Calculated properties

| Compound | Space group | Case | Theory | Result |
|---|---|---|---|---|
| MgCd₃Te₄ (magnesium cadmium telluride) | Amm2 | sulfur atom occupying a tellurium lattice site (STe) (next to 2 Cd and 2 Mg), 1/16 substitution | DFT-PBEsol | ΔE_sub -0.64 eV |
| Ba₂Au₄In₃Sb (barium gold indium antimonide) | P4̄m2 | neutral barium vacancy (VBa), 30-atom supercell, referenced to the pure elements | DFT (r2SCAN) | defect formation energy 3.29 eV |
| Y₃LuN₂Bi₂ | Imma | - | DFT (r2SCAN) | ⟨dNN⟩ for Lu 2.152 Å |
| Ni6Co5Pt | Pm | - | PET-OMat-S (machine-learned potential) | arithmetic mean of the Voigt and Reuss shear moduli 94.47 GPa; E_VRH 242.9 GPa; highest Gamma-point phonon wavenumber of the calculated cell 278.7 cm⁻¹; ΔE_mix vs. P2/m NiPt and P2/m NiCo 8.872 meV per atom; polycrystalline Poisson's ratio ν (Hill average) 0.286; longitudinal sound speed in the polycrystalline material 5.526 km s⁻¹ |